Simulation summary

At the r2SCAN+SOC level, tetragonal ordered Ti0.5Zr0.5WSi (#107) shows a N(E) within ~0.2 eV of EF of 0.439 states/eV per atom.
According to MS-PBEl, tetragonal TiCdGa2 (#123) has a N(E) within ~0.2 eV of EF of 0.361 states/eV per atom and an average vF of 5.953 10⁵ m/s.
According to HSE06, LaCo2In2B (P4/mmm) has a N(E) within ~0.2 eV of EF of 0.328 states/eV per atom, a DOS spin polarization near EF of -2.98 % and a largest local magnetic moment (spin contribution) of 1.661 Bohr magnetons.
At the HSE12 level, tetragonal Mg2ZrLi (#123) (on the lattice of Mg2ZrCu) shows a N(E) within ~0.2 eV of EF of 0.580 states/eV per atom and an average vF of 5.497 10⁵ m/s.
According to HSE06+D3(BJ), trigonal NiSe2 (#164) (+1.2% biaxial strain in the (0001) plane) has a N(E) within ~0.2 eV of EF of 0.347 states/eV per atom, an average vF of 5.666 10⁵ m/s, an E_strain of 3.132 meV per atom and a half-trace of the in-plane stress tensor (compression negative) of 2.525 GPa.
At the WC level, trigonal NbTi3Sb2P2 (#156) (+3% uniaxial strain along [0001], other dimensions held) shows a N(E) within ~0.2 eV of EF of 0.469 states/eV per atom.
According to LDA (VWN), tetragonal ZnLa2 (#123) has a N(E) within ~0.2 eV of EF of 1.266 states/eV per atom.
According to OFR2, AuCu (Pm-3m) has a N(E) within ~0.2 eV of EF of 0.288 states/eV per atom and an average vF of 12.43 10⁵ m/s.
According to vdW-DF-cx, tetragonal Ru2Ni3Ag (#123) has a N(E) within ~0.2 eV of EF of 1.349 states/eV per atom.
According to HSE06, tetragonal ScSnTe (#129) (+1% biaxial strain in the (001) plane) has a N(E) within ~0.2 eV of EF of 0.353 states/eV per atom, an E_strain of 2.505 meV per atom and a half-trace of the in-plane stress tensor (compression negative) of 1.621 GPa.
According to r2SCAN, cubic MgSc2Au (#225) has a N(E) within ~0.2 eV of EF of 0.632 states/eV per atom, an average vF of 3.992 10⁵ m/s, a Drude plasma energy ħω_p averaged over directions of 3.828 eV and an orientation-averaged ρλ product of 12.86 10⁻¹⁶ Ω m².
At the PBEsol+D3(BJ) level, tetragonal SrLiO2 (#123) shows a N(E) within ~0.2 eV of EF of 0.846 states/eV per atom and an average vF of 2.380 10⁵ m/s.
According to r2SCAN, hexagonal ordered W0.5Mo0.5Si (#187) has a N(E) within ~0.2 eV of EF of 0.324 states/eV per atom, an average vF of 4.710 10⁵ m/s, a Drude plasma energy ħω_p averaged over directions of 3.786 eV, a free-carrier plasma energy in the ab plane of 3.651 eV, an ωp ∥ c of 4.043 eV and an orientation-averaged ρλ product of 17.64 10⁻¹⁶ Ω m².
According to LDA (VWN), Co2PdPt5 (I4/mmm) has a N(E) within ~0.2 eV of EF of 1.478 states/eV per atom, a DOS spin polarization near EF of -46.82 % and a largest local magnetic moment (spin contribution) of 1.932 Bohr magnetons.
At the AM05 level, VSi2 (Fddd) shows a N(E) within ~0.2 eV of EF of 0.494 states/eV per atom.
According to LDA, tetragonal Si2C (#119) has a N(E) within ~0.2 eV of EF of 0.166 states/eV per atom.
At the r2SCAN+D3(BJ) level, rhombohedral Al2HfN2 (#166) shows a N(E) within ~0.2 eV of EF of 0.292 states/eV per atom.
According to LDA+SOC, rhombohedral SrPdCu2 (#166) (on the lattice of SrAgCu2) (remark: doubtful) has a N(E) within ~0.2 eV of EF of 0.391 states/eV per atom.
At the HSE06 level, CaCu2As2 (P-3m1) (on the lattice of CaMn2As2) shows a N(E) within ~0.2 eV of EF of 0.610 states/eV per atom.
According to r2SCAN, orthorhombic TiWPtAl5 (#25) has a N(E) within ~0.2 eV of EF of 0.504 states/eV per atom.
According to r2SCAN, RhAu (I41/amd) has a N(E) within ~0.2 eV of EF of 0.720 states/eV per atom, an average vF of 4.384 10⁵ m/s, a DOS spin polarization near EF of -52.72 % and a largest local magnetic moment (spin contribution) of 1.048 Bohr magnetons.
At the PBEsol level, orthorhombic PtPd2Cu (#65) shows a N(E) within ~0.2 eV of EF of 0.995 states/eV per atom, an average vF of 3.803 10⁵ m/s, a Voigt–Reuss–Hill shear modulus of 80.08 GPa, a Hill-averaged Young's modulus of 214.1 GPa, a Drude plasma energy ħω_p averaged over directions of 6.808 eV and an orientation-averaged ρλ product of 5.985 10⁻¹⁶ Ω m².
According to AM05, Rh3Sn (P63/mmc) (on the lattice of Ni3Sn) (remark: doubtful) has a N(E) within ~0.2 eV of EF of 0.680 states/eV per atom.
At the r2SCAN level, TaV2N3 (R32) shows a N(E) within ~0.2 eV of EF of 0.075 states/eV per atom.